Computed values

Q: What does the study of adsorption in HSE06+D4 (starting from r²SCAN+rVV10's structures) give for the (10-116) face of Ca3HfP2Se2 (space group R-3m, #166)?
A: The adsorption energy of CO by HSE06+D4 is -0.84 eV.

Task: estimate the HSE06 result for Sc2GaAlO6 (space group P21/c).
Answer: computed band gap 6.7 eV

Q: What does r²SCAN+rVV10 give for In4Al5Sb9 (space group I-4m2, #119)?
A: The formation energy is -0.2 eV per atom.

Task: estimate the r2SCAN result for Zn2GeO4 (space group R-3, #148).
Answer: density 4.78 g/cm³, energy above competing phases 8 meV/atom and cohesive energy 4.34 eV/atom
Experiment gives it a density of 4.82 g/cm³ (hexagonal).